We ran DFT (PBEsol) on Pd substituting for Ni in ZrNi4In [F-43m] (1 in 16) and found that its mean density of states in a window of roughly ±0.4 eV centred on EF is 0.825 states/eV per atom.
When Ba3NbFe2O9 [P-3m1] is calculated with DFT (r2SCAN), the mean density of states in a window of roughly ±0.4 eV centred on EF is 0.143 states/eV per atom, the spin polarization P close to the Fermi level is 48.00 % and the largest atomic spin magnetic moment is 3.758 μB.
We ran DFT (PBEsol) on SrMg2Sn4 [#2] and found that its mean density of states in a window of roughly ±0.4 eV centred on EF is 0.423 states/eV per atom.
When V3SiC [#62] is calculated with MS-B86bl, the mean density of states in a window of roughly ±0.4 eV centred on EF is 0.588 states/eV per atom.
When a neutral interstitial hydrogen atom in La3CuN3 [#123] (28-atom simulation cell) is calculated with r²SCAN+SOC, the mean density of states in a window of roughly ±0.4 eV centred on EF is 0.189 states/eV per atom.
We ran optB86b-vdW on a neutral Zr vacancy (site 2 of 2) in Zr4SnC2Se [P-6m2] (32-atom cell) (remark: doubtful) and found that its mean density of states in a window of roughly ±0.4 eV centred on EF is 0.296 states/eV per atom.
When Ti4Bi3Sb [#146] is calculated with vdW-DF-C09, the mean density of states in a window of roughly ±0.4 eV centred on EF is 0.711 states/eV per atom.
When oxygen substituting for fluorine (site 5 of 6) in AuAs2F12 [#2] (substituted fraction x = 1/24) is calculated with r²SCAN+D4, the mean density of states in a window of roughly ±0.4 eV centred on EF is 0.096 states/eV per atom.
We ran hybrid DFT (HSE06) on a neutral interstitial oxygen atom in TaAl2 [#62] (24-atom simulation cell) and found that its mean density of states in a window of roughly ±0.4 eV centred on EF is 0.304 states/eV per atom.
We ran DFT (r2SCAN) on TaNb5 [#216] and found that its mean density of states in a window of roughly ±0.4 eV centred on EF is 0.946 states/eV per atom and its alloy formation energy referenced to the Fd-3m phases of niobium and tantalum is -15.19 meV per atom.
We ran OFR2 on V6IrNi [#200] and found that its mean density of states in a window of roughly ±0.4 eV centred on EF is 1.004 states/eV per atom.
We ran WC on Sn2GeC [P-4m2] and found that its mean density of states in a window of roughly ±0.4 eV centred on EF is 0.191 states/eV per atom.
We ran r²SCAN+SOC on IrCoNi4Al6 [#42] and found that its mean density of states in a window of roughly ±0.4 eV centred on EF is 0.472 states/eV per atom.
When a neutral silver vacancy (14-fold site) in CaMg2LaAg4 [#166] (32-atom simulation cell) is calculated with DFT (LDA), the mean density of states in a window of roughly ±0.4 eV centred on EF is 0.573 states/eV per atom.
When MnAgAl2 [#123] is calculated with DFT (PBEsol), the mean density of states in a window of roughly ±0.4 eV centred on EF is 0.507 states/eV per atom, the spin polarization P close to the Fermi level is -32.07 % and the largest atomic spin magnetic moment is 1.952 μB.
We ran HISS on a neutral carbon vacancy (next to 6 Zr) in Hf3Zr3C2N4 [#156] (36-atom simulation cell) and found that its mean density of states in a window of roughly ±0.4 eV centred on EF is 0.221 states/eV per atom.
We ran r²SCAN-L on nickel substituting for copper (site 4 of 4) in CoCu [#156] (doped with 25% nickel) and found that its mean density of states in a window of roughly ±0.4 eV centred on EF is 0.821 states/eV per atom, its spin polarization P close to the Fermi level is -46.51 %, its total magnetization of the cell is 6.694 μB and its largest atomic spin magnetic moment is 1.735 μB.
When Sc2PdAg [#123] is calculated with r²SCAN+D3(BJ)-ATM, the mean density of states in a window of roughly ±0.4 eV centred on EF is 0.732 states/eV per atom.
When a neutral Al vacancy in ZrAuAl2 [P4/mmm] (32-atom cell) is calculated with rVV10, the mean density of states in a window of roughly ±0.4 eV centred on EF is 0.458 states/eV per atom.
We ran DFT (r2SCAN) on As substituting for Ge in Fe4GaGe3 [R3] (1 in 12) and found that its mean density of states in a window of roughly ±0.4 eV centred on EF is 0.564 states/eV per atom, its spin polarization P close to the Fermi level is -37.17 %, its total magnetization of the cell is 31.28 μB and its largest atomic spin magnetic moment is 2.351 μB.
When W2CoRh [#1] is calculated with DFT (r2SCAN), the mean density of states in a window of roughly ±0.4 eV centred on EF is 0.784 states/eV per atom.
When germanium substituting for silicon in ZrCoSi [#62] (doped with 25% germanium) is calculated with r²SCAN+SOC, the mean density of states in a window of roughly ±0.4 eV centred on EF is 0.658 states/eV per atom.
When Sb10Se3 [#166] is calculated with HSE06+D3(BJ), the mean density of states in a window of roughly ±0.4 eV centred on EF is 0.105 states/eV per atom.
When a neutral interstitial hydrogen atom in SrVNiAs2 [#119] (25-atom simulation cell) is calculated with r²SCAN+rVV10, the mean density of states in a window of roughly ±0.4 eV centred on EF is 0.415 states/eV per atom, the spin polarization P close to the Fermi level is 41.75 %, the total magnetization of the cell is 6.333 μB and the largest atomic spin magnetic moment is 1.563 μB.